DFT results

a-InGaZnO$_4$ (low density, 5.53 g/cc), O atom (bonded to 1 In, 2 Ga and 1 Zn; 3.67 Å from the defect) at an O vacancy (charge +2; the missing O was bonded to 1 Ga and 3 Zn; nearest metals Ga at 2.3 Å, Zn at 2.6 Å, Zn at 3.1 Å, Zn at 3.5 Å and Ga at 3.6 Å); r2SCAN (remark: such values missed their lab check; a learned potential made the glass); ¹⁷O quadrupole coupling constant (C_Q): -3.02 MHz; EFG tensor asymmetry: 0.58